Simulation summary

| Compound | Symmetry | System | Theory | Remark | Result |
|---|---|---|---|---|---|
| non-crystalline In–Ga–Zn oxide with [In]:[Ga]:[Zn] = 1:2:1 | - | O atom (bonded to 2 In, 1 Ga and 1 Zn; to 2 In and 2 Ga without the defect; 2.42 Å from the defect) at an O vacancy (charge 0; the missing O was bonded to 1 In and 2 Zn; nearest metals Zn at 1.6 Å, In at 1.6 Å, Zn at 1.9 Å, Ga at 3.4 Å and Ga at 3.6 Å) | r2SCAN | not checked against measurements; a learned potential made the glass; with the core hole its sign may differ | O 1s binding energy shift in the initial-state approximation, relative to the O mean in the pristine film -0.21 eV; initial-state contribution to the O 1s binding energy shift, referenced to the same atom with no defect present -0.32 eV |
| transition state of the gas-phase protolysis Rh(MeCp)(chd) + CH3OH → Rh(CH3O)(chd) + MeCpH | - | singlet path; MeCpH: 1-methylcyclopentadiene, chd: 1,3-cyclohexadiene | ωB97X-D3(BJ) | - | Rh···C separation in the bond undergoing cleavage 2.34 angstrom; Rh-C Mayer bond order (breaking bond) 0.79; H···O separation in the bond undergoing cleavage 1.28 angstrom; H-O Mayer bond order (breaking bond) 0.34; length of the forming Rh–O bond 2.03 angstrom; Rh–O Mayer bond order (forming bond) 0.36 |
| bare Ru(0001) | - | band of the rock of CH3 bonded to C (mixed with the skeletal bend at C bonded to two C and O; the higher in wavenumber of 2 such; 8 modes per cell) at the reacting site after the step Cu(acac)2 → Cu(acac)* + acac*, 1.0 nm² cell | r2SCAN+rVV10 | not checked against measurements; the product may have lower forms | out-of-plane IR intensity per cell 17 km/mol |
| gas-phase dissociation Nb(O)HEt2⁺ (rearranged) → Nb(O)Et2 + H⁺ | - | - | ωB97M-V//ωB97X-D3(BJ) | not checked against measurements | dissociation energy (T = 0 K) 9.41 eV |
| bond-breaking step Ti(CH2)Cl3* → TiCl3* + CH2* on C54-TiSi2(131) (a < b < c) terminated in Si/Ti | - | - | rev-vdW-DF2 | this method puts whole depositions too far uphill | ΔE_rxn (species adsorbed separately) -0.56 eV |
| bond scission in SiHBr3* yielding SiBr3* + H* on Si-terminated HfSi(210) (axes chosen so that b < c < a) | - | - | r2SCAN+rVV10//rev-vdW-DF2 | the same calculation in rev-vdW-DF2 missed its lab check; it probably has a faster way to split | energy barrier for the surface reaction from the adsorbed initial state 0.01 eV; transition-state energy relative to the gas-phase reactant -2.05 eV |
| OH⁻-induced splitting of the Si–N bond of the water-solvated silicon nitride cluster SiF3-NHSiH3 | - | no further explicit waters, etchant at 1 mol/L, associative path | PBE0-D3(BJ)/SMD//B3LYP-D4 | this method missed its lab check; with so few waters the barrier may be far off; ωB97M-V's Si-N barriers are far below those from measured etch rates | free energy of activation ΔG_act (25 °C, max. rise from reactants or any prior minimum) 107.0 kJ mol⁻¹; common logarithm of the transition-state theory (TST) rate per bond per second in 1 molar etchant at 25 °C -6.0 |
| low-cristobalite SiO2(101) (single-silanol coverage: 4.9 nm⁻²) | - | band of the symmetric N-C stretch of CH3 bonded to N (3 modes per cell) at the reacting site after the step Zn-O-H* + Hf(NMe2)4 → Zn-O-Hf(NMe2)3* + HNMe2 (earlier: ZnMe2 binds at O-H and loses Me as CH4, then H2O replaces the grafted group's Me with OH, releasing CH4), 1.6 nm² cell | r2SCAN+rVV10 | such values missed their lab check in r2SCAN+rVV10; the product may have lower forms | ω_harm (intensity-weighted mean) 962 1/cm; harmonic frequency ω of the deuterated analog (D for H) 829 1/cm |
| cubic zinc sulfide | - | antisite S on the Zn sublattice (SZn), net spin 1 μB at charge +1 and 0 μB at charge 0 | HISS | the carrier changes its orbital on the way; from an extrapolated curve; such barriers missed their lab check, and real ones can be far lower | hole capture barrier Eb (classical, CCD, initial charge state q = 0) 0.03 eV |
| wurtzite AlN | P63mc | Ge on Al's site next to Ge on Al's site, charge 0, atom: Ge with 3 N at 2.00 to 2.01 Å, part of the defect | r2SCAN | - | ground-state Bader charge of Ge 1.01 e |
| tungsten carbide | P-6m2, No. 187 | WC-type structure, in uniaxial strain normal to (11-20), lateral lattice held | r2SCAN | - | frequency of the softest non-translational phonon mode in a small supercell under 21% tensile strain (negative values denote imaginary modes) 2.56 THz |
| pristine W(110) | - | N atom (bonded to N and O, and to 2 W of the surface) of intact adsorbed N2O, coverage 0.88 per nm² | r2SCAN ΔSCF on r2SCAN+rVV10 geometries | its lab check passed, but had no case like this; at best metastable, as a reacted form is lower | N 1s core-level binding energy relative to EF (calibrated against one experimental peak) 399.86 eV |